Computed values

SrAg4As2 [R-3m] by DFT (r2SCAN) => magnitude of the As quadrupole coupling constant 15.8 MHz, highest nuclear quadrupole resonance frequency of arsenic 7.88 MHz
intermetallic LaCu2Sn [Pmmn] by DFT (r2SCAN) => magnitude of the Cu quadrupole coupling constant 28.2 MHz, highest nuclear quadrupole resonance frequency of copper 14.2 MHz, Sn-site V_zz 2.53 ×10²¹ V/m², Sn-site field-gradient asymmetry parameter 0.34